{"compound": "NbSn3S8", "system": "free-standing 2D crystal", "method": "PET-MAD-S 1.6 (machine-learned potential)", "remark": "doubtful: the cell and its end members may not have kept one structure", "mixing energy relative to isostructural SnS2 and NbS2 sheets [meV per atom]": 35.27}